O-vacancy–2H complex near the interface of an orthorhombic Hf0.5Zr0.5O2(100) layer on amorphous SiO2, 5.7 Å into the a-SiO2 from interface 1 by HISS (remark: one site in one model; shallow levels aren't counted; the passivant doesn't stay bonded at the defect; includes a wider rearrangement of the stack) => stable charge with the Fermi level at the VBM of orthorhombic Hf0.5Zr0.5O2 4 e, stable charge with the Fermi level at the CBM of orthorhombic Hf0.5Zr0.5O2 0.00 e
interstitial oxygen close to the interface of o-Hf0.5Zr0.5O2(100) with amorphous Al2O3, 4.4 Å deep in the amorphous Al2O3 measured from interface #1, number of Al bonds 3 for charge 0 e and 3 for charge -2 e by HISS (remark: one site in one model; shallow levels aren't counted; the defect moves or rebonds away from this site; its depth differs with its charge) => stable charge with the Fermi level at the VBM of orthorhombic Hf0.5Zr0.5O2 0.00 e, stable charge with the Fermi level at the CBM of orthorhombic Hf0.5Zr0.5O2 -2 e